DFT results

amorphous InGaZnO4 (cooled at 3 K/ps), In atom (neighbours O at 2.09, 2.19, 2.20 and 2.34 Å; H at 2.02 Å; nearest metal Ga at 3.07 Å; 2.02 Å from the defect) with the most spin in its sphere at an O vacancy with one H 4.1 Å away (charge 0; as H on metal; the missing O was bonded to 1 In, 1 Ga and 1 Zn; the metals nearest to the vacant site are In at 2.2 Å, Zn at 2.3 Å, In at 2.5 Å, Zn at 2.5 Å and Zn at 3.2 Å) | LAK on r2SCAN geometries (remark: not checked against measurements; a learned potential made the glass; the structure isn't a minimum in HSE06; it may ionize in a larger cell; the isotropic part lacks core polarization; this form is never the stable one in HSE06) | isotropic hyperfine parameter a for In-115: 2210 MHz | ¹¹⁵In HFCC (smallest-magnitude principal component): 2151 MHz | ¹¹⁵In HFCC (intermediate-magnitude principal component): 2154 MHz | principal value of A(¹¹⁵In) with the largest magnitude: 2324 MHz